Calculated properties

Neutral Ca_La in Ti2LaCaO6 (R32, #155) (40-atom supercell, elemental reference states) was studied in r²SCAN (remark: doubtful: it includes the strain energy of another functional's geometry), where its E_form equals 0.38 eV.
Neutral Ge_i in Rh6BaGe4 (P-6m2, #187) (33-atom supercell, elemental reference states) was studied in PET-MAD-S 1.6 (machine-learned potential), where its E_form equals 3.02 eV.
Neutral Si_Ge (site 2 of 2) in Ge3SiC4 (P-6m2, #187) (32-atom supercell, elemental reference states) was studied in r²SCAN+rVV10, where its E_form equals -1.20 eV.
Within HSE, a neutral Ni vacancy in LaScNi4 (F-43m) (24-atom cell, from the pure elements) (remark: doubtful: it includes the strain energy of another functional's geometry) is found to have an E_form of 1.53 eV.
Within r²SCAN+rVV10, neutral In_i in In4TlI5 (Immm, #71) (30-atom supercell, elemental reference states) (remark: doubtful: the cells may differ in a second way, such as a distortion that only some of them made, so their differences needn't come from the stated change) is found to have an E_form of 0.84 eV.
Within r²SCAN, neutral V_Al in AlGa3P2Sb2 (Cmm2, #35) (32-atom supercell, elemental reference states) is found to have an E_form of 2.88 eV.
Within r²SCAN, neutral Xe_i in TiCa2O4 (Fddd, #70) (28-atom supercell, elemental reference states) is found to have an E_form of 4.52 eV.
Within GGA-PBEsol, neutral V_In in In3AgPdIrY3 (P3, #143) (27-atom supercell, elemental reference states) is found to have an E_form of 1.28 eV.
A neutral Cd vacancy (site 2 of 3) in Cd3HgZn3S7 (R3m) (42-atom cell, from the pure elements) was studied in HSE (remark: doubtful: it includes the strain energy of another functional's geometry), where its E_form equals 4.58 eV.
Within r²SCAN, a neutral In interstitial in In3Ga4AlSb8 (Pm) (32-atom cell, from the pure elements) is found to have an E_form of 2.46 eV.
Neutral La_Y in Y2LaMg5 (I4/mmm, #139) (40-atom supercell, elemental reference states) was studied in HSE (remark: doubtful: it includes the strain energy of another functional's geometry), where its E_form equals 0.04 eV.
Within rev-vdW-DF2, neutral W_i in W3NbS6Se2 (P-6m2, #187) (36-atom supercell, elemental reference states) (remark: doubtful: it includes the strain energy of another functional's geometry) is found to have an E_form of 2.12 eV.
Within vdW-DF3-opt2, neutral Bi_i in Bi6TaO12 (R-3, #148) (38-atom supercell, elemental reference states) (remark: doubtful: it includes the strain energy of another functional's geometry) is found to have an E_form of 1.27 eV.
Neutral Al_Nb (next to 4 Nb and 12 V) in AlV8Nb3 (P3m1, #156) (36-atom supercell, elemental reference states) was studied in r²SCAN, where its E_form equals 0.27 eV.
Within MACE-MPA-0 (machine-learned potential), neutral V_Rh in PdRhTi4 (P4/mmm, #123) (54-atom supercell, elemental reference states) is found to have an E_form of 2.61 eV.
Neutral Se_Sb (site 3 of 3) in InSb3SeTe5 (R3m, #160) (40-atom supercell, elemental reference states) was studied in PET-OMAD-S (machine-learned potential) (remark: doubtful: it includes the strain energy of another functional's geometry), where its E_form equals 1.03 eV.